DFT results

Compound  Symmetry  Theory  Volume per atom [A^3/atom]
CuMnFe4O8  No. 216  r2SCAN+U  10.9